Computed values

compound; symmetry; case; theory; magnetic moment per atom [Bohr magnetons per atom]
FePd₃; No. 166; (112̄0) slab, thickness t = 6.8 Å; LDA; 0.97
Ru₂CoAl₂; No. 139; (101) slab, thickness t = 9.0 Å; HISS; 0.63
Y₂RuFe₃; No. 194; (101̄0) slab, thickness t = 13.1 Å; HSEsol; 1.26
FePd₂Zn; No. 123; (110) slab, thickness t = 5.9 Å; HSE12s; 0.95